DFT results

Task: estimate the SevenNet-l3i5 (machine-learned potential) result for Fe3Co10Pd in P3m1, trigonal.
Answer: shear modulus (Hill average) 101.1 GPa, Young's modulus (Hill average) 247.4 GPa, elastic constant C11 248.4 GPa, elastic constant C12 52.39 GPa, elastic constant C13 88.46 GPa and elastic constant C33 460.1 GPa

Task: estimate the PET-OMat-S (machine-learned potential) result for PdMg3 in Pm-3m, cubic.
Answer: shear modulus (Hill average) 21.19 GPa, Young's modulus (Hill average) 56.95 GPa, elastic constant C11 66.25 GPa, elastic constant C12 58.04 GPa, elastic constant C44 52.59 GPa and Poisson's ratio (Hill average) 0.344

Task: estimate the DFT-PBE result for Mg3SnO in Pm-3m.
Answer: shear modulus (Hill average) 44.84 GPa, Young's modulus (Hill average) 110.7 GPa, elastic constant C11 122.4 GPa, elastic constant C12 43.25 GPa and elastic constant C44 48.75 GPa

Q: What does DFT (LDA) give for K2S3 in Pnma?
A: The shear modulus (Hill average) is 11.84 GPa, the Young's modulus (Hill average) is 30.65 GPa, the Poisson's ratio (Hill average) is 0.294, the longitudinal speed of sound in a polycrystal is 4.132 km/s and the transverse speed of sound in a polycrystal is 2.232 km/s.

Q: What does rigid-ion Morse (force field) give for MgZn5O6 in Cm, monoclinic?
A: The shear modulus (Hill average) is 37.53 GPa and the Young's modulus (Hill average) is 103.7 GPa.

Q: What does PET-OMAD-S (machine-learned potential) give for In5GaP6 in P31m, trigonal?
A: The shear modulus (Hill average) is 31.50 GPa, the Young's modulus (Hill average) is 81.56 GPa, the elastic constant C11 is 109.7 GPa, the elastic constant C12 is 48.81 GPa, the elastic constant C13 is 37.16 GPa and the elastic constant C33 is 129.8 GPa.

Task: estimate the EAM (force field) result for Ti3MoAl8 in Amm2, orthorhombic.
Answer: shear modulus (Hill average) 21.65 GPa, Young's modulus (Hill average) 57.67 GPa, Poisson's ratio (Hill average) 0.332, longitudinal speed of sound in a polycrystal 4.824 km/s, transverse speed of sound in a polycrystal 2.421 km/s and elastic Debye temperature 314.0 K

Q: What does MACE-MPA-0 (machine-learned potential) give for wurtzite gallium arsenide in P63mc, hexagonal?
A: The shear modulus (Hill average) is 31.75 GPa, the Young's modulus (Hill average) is 82.06 GPa and the energy relative to the zinc blende structure is -0.04 meV/atom.
Measurements on GaAs (F-43m) find a shear modulus of 48.7 GPa and a Young's modulus of 119 GPa (single crystal).

Task: estimate the MACE-MPA-0 (machine-learned potential) result for Ir2NiCu in I4/mmm, tetragonal.
Answer: shear modulus (Hill average) 96.58 GPa, Young's modulus (Hill average) 257.1 GPa, elastic constant C11 360.2 GPa, elastic constant C12 215.5 GPa, elastic constant C13 215.3 GPa and elastic constant C33 288.1 GPa

Task: estimate the DFT (LDA) result for Al3BSb2As2 in Pmm2, orthorhombic.
Answer: shear modulus (Hill average) 41.50 GPa, Young's modulus (Hill average) 104.6 GPa, Poisson's ratio (Hill average) 0.261, Vickers hardness (empirical estimate) 6.266 GPa, longitudinal speed of sound in a polycrystal 5.367 km/s and transverse speed of sound in a polycrystal 3.053 km/s

Q: What does SevenNet-0 (machine-learned potential) give for SnTeO4 in Cmmm, orthorhombic?
A: The shear modulus (Hill average) is 58.30 GPa and the Young's modulus (Hill average) is 155.4 GPa.

Task: estimate the PET-MAD-S 1.6+D3(BJ) (machine-learned potential) result for In2GaAl3N6 in Cm, monoclinic.
Answer: shear modulus (Hill average) 96.29 GPa and Young's modulus (Hill average) 246.3 GPa

Task: estimate the DFT-PBEsol result for CsGeI3 in R3m.
Answer: shear modulus (Hill average) 10.38 GPa, Young's modulus (Hill average) 25.90 GPa, elastic constant C11 33.89 GPa, elastic constant C12 10.38 GPa and elastic constant C13 10.73 GPa

Q: What does PET-OMAD-S (machine-learned potential) give for InAl7 in P4/mmm, tetragonal?
A: The shear modulus (Hill average) is 23.73 GPa, the Young's modulus (Hill average) is 64.21 GPa, the elastic constant C11 is 101.9 GPa, the elastic constant C12 is 52.65 GPa, the elastic constant C13 is 60.57 GPa and the elastic constant C33 is 102.8 GPa.

Q: What does SevenNet-l3i5 (machine-learned potential) give for ZrSiC2 in R3m, rhombohedral (remark: doubtful: the cell is unstable against strain in DFT)?
A: The shear modulus (Hill average) is 50.89 GPa, the Young's modulus (Hill average) is 137.2 GPa, the elastic constant C11 is 259.9 GPa, the elastic constant C12 is 109.2 GPa, the elastic constant C13 is 87.54 GPa and the elastic constant C33 is 269.0 GPa.

Q: What does PET-MAD-S 1.6 (machine-learned potential) give for Ta3Al5 in Pmmm, orthorhombic?
A: The shear modulus (Hill average) is 87.60 GPa, the Young's modulus (Hill average) is 216.6 GPa, the Poisson's ratio (Hill average) is 0.236, the longitudinal speed of sound in a polycrystal is 5.376 km/s, the transverse speed of sound in a polycrystal is 3.159 km/s and the elastic Debye temperature is 413.5 K.